First-principles data

* adsorbed cobalt cluster of 6 atoms on single-layer MoTe2, most stable structure located, not reacted with the substrate: HSE06+D3(BJ)//r²SCAN+rVV10 (remark: the same calculation in r2SCAN+rVV10 missed its lab check; a larger cell may hold a lower, longer shape; rests on an intact structure that is metastable against reacting with the surface; the flat form isn't level) binding energy per atom against free atoms (positive if bound) 2.08 eV
* a 5-atom Sn cluster on Si(100)-(2×1), with one H on each dimer atom, lowest form found, unreacted with the surface: rev-vdW-DF2 (remark: the same calculation in r2SCAN+rVV10 missed its lab check; rests on an intact structure that is metastable against reacting with the surface; the program warned about an electronic state) binding energy per atom against free atoms (positive if bound) 2.58 eV
* 3-atom Sn nanocluster on a single-layer 1T-PtSe2 nanosheet, most stable structure located, not reacted with the substrate: GGA-PBEsol (remark: the same calculation in r2SCAN+rVV10 missed its lab check; the program warned about an electronic state) binding energy per atom against free atoms (positive if bound) 2.67 eV